Q: What does HSE06 on r2SCAN geometries give for AlAs in F-43m (in shear on (001) along [110], other stresses relaxed) (remark: on a coarse k-mesh that may miss the band edges)?
A: The E_g at the highest stress reached with r2SCAN is 0.07 eV.

Q: What does r2SCAN meta-GGA give for cleavage along the (111) plane of BP in F-43m (cut between atomic planes 1.96 Å apart, with B outermost on one side and P on the other) (remark: may depend on the slab's thickness; on a k-mesh that may miss the band edges)?
A: The computed band gap at large rigid separation is 0.00 eV.

Q: What does r2SCAN meta-GGA give for (10-10) cleavage through a layer of substitutional Sb on N sites in AlN in P6₃mc (wurtzite structure, 1.62 Sb per nm² or 1 per 4 primitive cells of the plane, neutral cell, cut between atomic planes 1.79 Å apart, with Al and N outermost on both sides) (remark: on a k-mesh that may miss the band edges)?
A: The computed band gap at large rigid separation is 0.42 eV.

Task: estimate the r2SCAN meta-GGA result for AlSb in F-43m (in tension along [100], other stresses relaxed) (remark: on a k-mesh that may miss the band edges).
Answer: computed band gap at 27.5% tensile strain 0.00 eV, computed band gap at 30% tensile strain 0.00 eV, computed band gap at 32.5% tensile strain 0.00 eV, computed band gap at 33.8% tensile strain 0.00 eV and computed band gap at 35% tensile strain 0.00 eV